Computed values

Q: What does HSE06 on r2SCAN geometries give for the 60 Zn atoms in amorphous Ga-Zn oxide (Ga:Zn = 1:5) (defect-free, quenched sample 3) (remark: such values missed their lab check; a learned potential made the glass)?
A: The site-averaged absolute value of C_Q for ⁶⁷Zn (all Zn sites) is 22.5 MHz, the mean absolute ⁶⁷Zn C_Q of the 47 ZnO4 sites is 22.6 MHz and the mean absolute ⁶⁷Zn C_Q of the 11 ZnO5 sites is 16.8 MHz.